r2SCAN+rVV10 run on Ca2AgSbO6 (P2_1/c, No. 14) finished: ΔE_f = -2.02 eV per atom
r2SCAN+rVV10 run on La2MgSnO6 (P2_1/c, No. 14) finished: net magnetic moment μ = 0.00 μB/atom